Calculated properties

demicheleite-(Cl) (BiSCl) [Pnma] by r2SCAN+rVV10, averaged at 300 K => mean hole effective mass m_h* 0.94 m_0
orthorhombic SbBr₃ (antimony tribromide) [Cmcm, orthorhombic] by r2SCAN+rVV10 => mass per unit volume 5.27 g cm⁻³, decomposition energy ΔE_d (compound minus competing phases) 81 meV per atom, E_coh per atom 2.39 eV atom⁻¹; vs observed: SbBr3 (phase not stated): density = 4.3 g/cm³ (298 K), cohesive energy = 2.25 eV per atom (heats of formation)
monoclinic RuAsP [P2₁/c, monoclinic] by r2SCAN+rVV10 => minimum optical phonon frequency at q = 0 109 1/cm, frequency of the highest optical mode at the Γ point (LO–TO splitting included) 448 1/cm, average frequency of the IR-active modes 245 1/cm
Nb2Se [P4/nmm] by PBEsol with the coupling to phonons => Sommerfeld coefficient 7.82 mJ/(mol K²)
trigonal TbZnSbTe [P3m1, trigonal] by r2SCAN meta-GGA => volume 30 Å³ per atom
monoclinic BaNF [C2/m, monoclinic] by GGA-PBEsol => electron-phonon-coupling-weighted log-average phonon energy 17.0 meV, product λ⟨ω²⟩ of EPC constant and mean square phonon frequency 271 meV²
cubic LaAl₃ (lanthanum trialuminide) [Pm3̄m, cubic] by r2SCAN meta-GGA => volume 22 Å³ per atom
orthorhombic Be(NH₂)₂ [Ibam, orthorhombic] by r2SCAN+D3 => net magnetic moment μ 0.0 Bohr magnetons per atom
monoclinic BiB₃O₆ (bismuth triborate) [C2, monoclinic] by r2SCAN+rVV10 => minimum optical vibrational frequency 58 1/cm, frequency of the highest optical mode at the Γ point (LO–TO splitting included) 1433 1/cm, combined spectral width of the hyperbolic regions 628 1/cm, lowest polar transverse optical phonon frequency ω_TO 58 1/cm
InGa2Se3 [Cm] by r2SCAN+rVV10 with independent particles and HSE06's gap, at long wavelengths => long-wavelength birefringence in the independent-particle approximation 0.008, index of refraction n(λ → ∞) at the independent-particle level 2.71
rhombohedral YPd₂Be₃ [R3̄m, rhombohedral] by GGA-PBEsol => mass per unit volume 6.16 g cm⁻³, Fermi-level density of states 0.36 per eV per atom
tetragonal Re₈RuAl₂Si₃ [P4/mmm, tetragonal] by DFT-LDA => R(58.4 nm) from TDDFT 39.2 %, R(30.4 nm) from TDDFT 0.22 %, 1/α at 58.4 nm (TDDFT) 5.9 nm, 1/α at 30.4 nm (TDDFT) 51.1 nm